Calculated properties

Q: What does r²SCAN+rVV10 with HSE06 band edges give for a C substitutional on Ge in triclinic ordered GeSe$_{0.25}$S$_{0.75}$ (P$\bar{1}$) (ordered alloy, 2i site coordinated by 2 S and 1 Se, mean distance 2.47 Å)?
A: The lowest thermodynamically stable charge state is -2 e.

Task: estimate the PW6B95-D3(BJ)//ωB97X-D3(BJ) result for the reaction Mo(C3H5)(C5H5)(CO)2 + GeH$_4$ → MoH(C5H5)(CO)2 + GeH$_3$CH$_2$CHCH$_2$ in the gas phase (remark: not checked against measurements).
Answer: reaction enthalpy ΔH$_r$ (298 K) 162.2 kJ mol⁻¹

Q: What does hybrid DFT (HSE06) give for Zr on Al's site next to a vacancy of N in wurtzite AlN (P63mc) (charge -1, spin 1/2, about Cs symmetry, nucleus: Al with 4 N at 1.87 to 1.90 Å, 3.32 Å from the atom with the most spin, mean of 2 alike)?
A: The e²qQ/h of ²⁷Al is 1.95 MHz, the EFG asymmetry (V$_{xx}$ − V$_{yy}$)/V$_{zz}$ is 0.73, the spin density integrated over the atom's Voronoi cell is 0.002 electrons, the atomic s spin population ρ$_s$ (PAW sphere) is 0.001 electrons and the PAW-sphere p spin population of the atom is 0.001 electrons.

Q: What does r²SCAN ΔSCF on r²SCAN+rVV10 geometries give for a C atom (bonded to 3 H and O; one of 3 alike) of intact adsorbed Si(nPr)(OMe)3 on adsorbate-free Ru(0001) (at a coverage of 0.63/nm²) (remark: not checked against measurements)?
A: The core-level C 1s binding-energy shift (relative to C bonded to 3 H and O in gaseous Si(nPr)(OMe)3, a mean over 3 such atoms, after adding the adsorbate-free surface's work function) is -0.66 eV, the initial-state part of the C 1s shift (relative to C bonded to 3 H and O in gaseous Si(nPr)(OMe)3, a mean over 3 such atoms, after adding the adsorbate-free surface's work function) is 1.77 eV and the final-state (screening) part of the C 1s shift (relative to C bonded to 3 H and O in gaseous Si(nPr)(OMe)3, a mean over 3 such atoms, after adding the adsorbate-free surface's work function) is -2.43 eV.

Task: estimate the hybrid DFT (HSE06) result for a P substitutional on Si next to a P substitutional on Si in zircon-type ZrSiO$_4$ (charge +1, spin 1/2, about Cs symmetry, nucleus: O with 1 P at 1.52 Å and 2 Zr at 2.27 to 2.34 Å, 2.27 Å from the atom with the most spin) (remark: this charge is never the stable one).
Answer: Fermi contact hyperfine coupling a$_{iso}$ of ¹⁷O 7.12 MHz, uniaxial hyperfine constant b of the oxygen-17 nucleus (A∥ = a + 2b) -0.89 MHz, ¹⁷O quadrupolar coupling constant C$_Q$ -5.30 MHz, EFG asymmetry (V$_{xx}$ − V$_{yy}$)/V$_{zz}$ 0.38, spin density integrated over the atom's Voronoi cell 0.038 electrons and atomic s spin population ρ$_s$ (PAW sphere) -0.001 electrons

Q: What does PBE0-D3(BJ) on r²SCAN+rVV10 geometries give for the reaction W-O + HBr → W-Br + H-O of one molecule with one W-O bond in a-WO$_3$ (for one 2.02 Å W–O bond chosen for its low-energy transition state, attacked W coordinated by 5 O, leaving O by 2 W, W–O–W angle 145°) (remark: a learned potential made the glass; its cells are open ones, with large voids)?
A: The computed supercell bandgap at the Γ point prior to insertion of the molecule is 4.34 eV.

Q: What does RPBE//rev-vdW-DF2 give for the reaction Ir(MeCp)(cod)* + O* → Ir(cod)* + cyclo[C(CH3)(O)CHCHCHCH]* on Ir(111) precovered with 7.4 O per nm² (1.61 nm² cell, cod: 1,5-cyclooctadiene) (remark: includes a transfer of charge that depends on the cell, and is probably overstated; the barrier may be too high, as the path starts above the reactants' lowest state; the path may rise further; only an estimate, as no saddle converged)?
A: The E$_a$ relative to separately adsorbed reactants is 3.24 eV.

Task: estimate the RPBE on r²SCAN geometries result for Na diffusing by the vacancy mechanism in trigonal Ta$_2$N (ditantalum nitride) (P$\bar{3}$1m) (substitutional on the Ta site, paired with V_Ta) (remark: the same calculation in r2SCAN missed its lab check).
Answer: activation energy of diffusion at a fixed vacancy concentration 3.58 eV

Q: What does r²SCAN+rVV10 give for the reaction Pd(NMe2)2* → Pd vacancy + Pd(NMe2)2(g) at a top Pd atom (originally bonded to 4 Cl) on α-PdCl$_2$(110) (surface area of 1.55 nm² per cell) (remark: not checked against measurements)?
A: The etch product desorption energy is 5.82 eV.

Task: estimate the DFT (r2SCAN) result for Ru at the Ir/TaN coincidence phase boundary, (111) plane of Ir against the Ta-terminated (0001) plane of WC-type TaN (Γ = 1/1.02 atoms/nm², 16:13 interface supercell, twisted by 13.9°, TaN lattice strained 2.7% and 2.7%) (remark: not checked against measurements; an idealized interface, with no sites tried inside the TaN).
Answer: segregation energy at the most stable site, relative to a substitutional site in bulk Ir (negative = favorable segregation) 0.05 eV

Task: estimate the r²SCAN ΔSCF result for a substitutional Ga impurity next to an interstitial F atom in Ge (germanium) (at the measured lattice, charge 0, atom: F with 1 Ge at 1.86 Å and 1 Ga at 1.93 Å, part of the defect) (remark: such values missed their lab check, which had only other elements; one k-point can split like atoms by about 0.3 eV).
Answer: F 1s binding energy minus that of interstitial fluorine in charge state -1 3.30 eV, initial-state contribution to the F 1s core-level shift relative to interstitial F in charge state -1 2.78 eV and core-hole screening contribution to the F 1s binding-energy shift with respect to the fluorine interstitial with charge -1 0.52 eV

Q: What does r²SCAN+rVV10 give for a Cl atom (in AlCl2; bonded to Al, and to Ga of the surface; accepting an H bond from O) of the adsorbed product of the step O-H* + AlCl3 → O-AlCl2* + HCl on hydroxylated (010) surface of β-Ga$_2$O$_3$ with OH densities of 5.8 nm⁻² (terminal) and 5.8 nm⁻² (bridging) (at a coverage of 0.73/nm²) (remark: the product may have lower forms)?
A: The Cl–Al bond length is 2.30 angstrom, the Cl–Ga(surf) bond length is 2.55 angstrom, the length of the hydrogen bond accepted from oxygen, measured between H and the acceptor is 2.43 angstrom and the height above the topmost non-hydrogen atom of the adsorbate-free surface is 0.2 angstrom.

Task: estimate the ωB97M-V/C-PCM//B3LYP-D4 result for the aqueous cleavage of the Si-Si bond of Si(OH)-Si across the dimer of a nine-atom cage cut from Si(100) and capped with H (a cluster model of silicon) by F⁻ (3 further explicit waters, etchant at 1 mol/L, associative path) (remark: this method missed its lab check).
Answer: ΔG$_{TS1}$ relative to the sum of the isolated reactants (Si–F bond making, T = 25 °C) 31.2 kJ mol⁻¹

Task: estimate the HSE06 on r²SCAN geometries result for hexagonal SiC (4H, P6₃mc) containing 7.6×10²⁰ Bi atoms/cm³ in place of 1.56% of the C atoms (uncharged dopants in a regular array, each on a hexagonal site next to 4 silicon atoms, r2SCAN lattice as before doping, 3m symmetry at the dopant, SOC ignored) (remark: not checked against measurements).
Answer: computed forbidden energy gap of the dopant-free host 3.136 eV

Q: What does hybrid DFT (HSE06) give for a Sc substitutional on Hf next to an interstitial Cu atom in monoclinic hafnium oxide (net spin moment: 0 μB for charge 0, 1 μB for charge -1, metastable defect configuration for charge 0) (remark: one charge is never the lowest (negative U); from an extrapolated curve; such barriers missed their lab check, and real ones can be far lower)?
A: The classical electron trapping barrier from configuration-coordinate potential energy curves, defect charge 0 before capture is 0.07 eV and the non-radiative electron-capture barrier by Marcus theory, starting from charge state 0 is 0.07 eV.

Q: What does rev-vdW-DF2 give for adsorbed Al(CH$_3$CH(CH$_2$)CH$_3$)3 on the aluminum-terminated (10$\bar{1}$1) surface of Ni$_2$Al$_3$ (remark: this method missed its lab check on binding energies; some starts fell apart, so it may be short-lived)?
A: The harmonic Gibbs free energy of adsorption at 10 Pa and 200 °C is -0.03 eV, the harmonic Gibbs free energy of adsorption at 10 Pa and 300 °C is 0.27 eV and the harmonic Gibbs free energy of adsorption at 10 Pa and 400 °C is 0.56 eV.